Computed values

| Formula | Symmetry | Method | Remark | Enthalpy of mixing ΔH<sub>mix</sub> from the P-62m end members Ni<sub>2</sub>P and Ni<sub>2</sub>As [meV per atom] |
|---|---|---|---|---|
| hexagonal Ni<sub>6</sub>As<sub>2</sub>P | P-6, No. 174 | GGA-PBE | doubtful: it includes the strain energy of another functional's geometry | 3.588 |
| hexagonal Ni<sub>6</sub>AsP<sub>2</sub> | P-6, No. 174 | GGA-PBE | doubtful: it includes the strain energy of another functional's geometry | -15.75 |